DFT results

1. Pm7Mn9O28 (Cm): r²SCAN+U (remark: 4f moments left out) net magnetic moment 0.64 μB per atom
2. orthorhombic In₃Se₂S₂ (No. 74): DFT-r2SCAN net magnetic moment 0.00 μB per atom
3. tetragonal HgNa₂GeS₄ (No. 121): DFT-r2SCAN net magnetic moment 0.00 μB per atom
4. tetragonal K₄O₂Br₂ (No. 139): r²SCAN+rVV10 net magnetic moment 0.00 μB per atom
5. 1T-RhTe2 (P-3m1): optB86b-vdW net magnetic moment 0.00 μB per atom
6. monoclinic PtIrP₃S (No. 4): DFT-r2SCAN net magnetic moment 0.00 μB per atom
7. orthorhombic SiC₃ (No. 58): r²SCAN+rVV10 net magnetic moment 0.00 μB per atom
8. hexagonal Pt₂LaB (No. 180): DFT-r2SCAN net magnetic moment 0.00 μB per atom
9. monoclinic Ta₂ZrHfO₉ (No. 12): DFT-HSE06 net magnetic moment 0.00 μB per atom
10. Be2Nb2O7 (P-1): DFT-r2SCAN net magnetic moment 0.00 μB per atom
11. monoclinic SnZrSi₂Se₆ (No. 7): r²SCAN+rVV10 net magnetic moment 0.00 μB per atom
12. monoclinic V₂AgLuTe₄ (No. 11): DFT-r2SCAN net magnetic moment 0.00 μB per atom
13. trigonal InGeS₃ (No. 162): r²SCAN+rVV10 net magnetic moment 0.00 μB per atom
14. orthorhombic Mn₆Ag₂TlCsTe₈ (No. 26): r²SCAN+rVV10 net magnetic moment 0.00 μB per atom
15. orthorhombic TaAcO₄ (No. 36): DFT-r2SCAN net magnetic moment 0.00 μB per atom
16. MgPd3O6 (Cmmm): DFT-HSE06 net magnetic moment 0.00 μB per atom
17. monoclinic Ni₂O₅S (No. 12): DFT-r2SCAN net magnetic moment 0.00 μB per atom
18. Mg10Ni9O21 (P-3c1): r²SCAN+U (remark: the magnetic order is undecided) net magnetic moment 0.25 μB per atom
19. rhombohedral GaTlO₂ (No. 155): r²SCAN+rVV10 net magnetic moment 0.00 μB per atom
20. tetragonal InCsO₂ (No. 122): r²SCAN+rVV10 net magnetic moment 0.00 μB per atom
21. Ca2NiCuH6 (Fm-3m): DFT-r2SCAN net magnetic moment 0.00 μB per atom
22. monoclinic Ta₃Y₂SmO₁₂ (No. 13): DFT-r2SCAN (remark: 4f moments left out) net magnetic moment 0.00 μB per atom
23. Y5Bi2O6F9 (Cmc21): DFT-r2SCAN net magnetic moment 0.00 μB per atom
24. orthorhombic InAsS₃ (No. 36): rev-vdW-DF2 net magnetic moment 0.00 μB per atom